At the PET-MAD (a learned potential) level, C migration along the Si⁰–Si³⁺–O path at the Si(001)/SiO2 interface (model A, entry 1, Si–Si = 2.39 Å, Si–O–Si = 118°) shows a ΔE of the hop of 3.51 eV and an activation barrier E_a for the diffusion jump of 3.90 eV.

According to PET-MAD (a learned potential), boron diffusion via the Si⁰–Si²⁺–O pathway at a rough SiO2/Si(001) interface (entry 56: d(Si–Si) = 2.47 Å, ∠Si–O–Si = 160°) has a ΔE of the hop of -0.107 eV and an activation barrier E_a for the diffusion jump of 0.932 eV.

According to PET-MAD (a learned potential), O hop at Si(001)/SiO2 (interface model B, path O–Si⁴⁺–O around site 1, θ(Si–O–Si) = 123°, 150°) has a ΔE of the hop of -0.806 eV and an activation barrier E_a for the diffusion jump of 0 eV.